Computed values

[DFT-PBEsol] monoclinic Ca6SeTe3S2 (C2, no. 5): hole mass (harmonic mean over directions) = 0.354 m_e, shear modulus (Hill average) = 30.75 GPa, Young's modulus (Hill average) = 75.83 GPa, highest zone-centre vibration of the computed cell = 249.2 cm⁻¹, energy of mixing from Ca6SeTe5 and Ca6SeS5 in the C2/m structure = 40.52 meV/atom, Poisson's ratio (Hill average) = 0.233
[TASK] trigonal lithium thioindate (P-3m1, no. 164) (remark: doubtful): hole mass (harmonic mean over directions) = 0.657 m_e